We ran MVS on cubic Nb-Mn-Ga compound NbMn₂Ga (space group Fm3̄m, cubic) (magnetic moments reversed on every other (110) plane) and found that its net magnetization is 0.00 Bohr magnetons per atom.